Computed values

Q: What does DD-PBE0 on HSE06 geometries give for a substitutional Mg impurity at the Ti site paired with interstitial H in antiferrodistortive SrTiO3 (charge 0, spin 1/2, about C1 symmetry, nucleus: Sr with 12 O at 2.61 to 2.92 Å, 2.81 Å from the atom with the most spin) (remark: this charge is never the stable one; some of the distortion may be the host's own)?
A: The nuclear quadrupole coupling constant of ⁸⁷Sr is 15.0 MHz and the net spin within the atom's Voronoi cell is -0.002 electrons.

Q: What does PBEsol on HSE06 geometries give for a substitutional Hf impurity at the La site paired with a substitutional Sr impurity at the La site in hexagonal La2O3 in P-3m1, trigonal (charge +1, spin 1/2, about C1 symmetry, nucleus: Sr with 6 O at 2.41 to 2.76 Å, part of the defect, 5.46 Å from the atom with the most spin) (remark: a lower, rearranged state exists)?
A: The nuclear quadrupole coupling constant of ⁸⁷Sr is 74.7 MHz and the net spin within the atom's Voronoi cell is 0.000 electrons.

Q: What does r2SCAN on HSE06 geometries give for Sr on Zr's site next to Ta on Zr's site in monoclinic ZrO2 in P21/c (charge 0, spin 1/2, about C1 symmetry, nucleus: Sr with 7 O at 2.33 to 2.47 Å, part of the defect, 2.38 Å from the atom with the most spin) (remark: this charge is never the stable one; the sign means little, as η is near 1)?
A: The nuclear quadrupole coupling constant of ⁸⁷Sr is 65.0 MHz.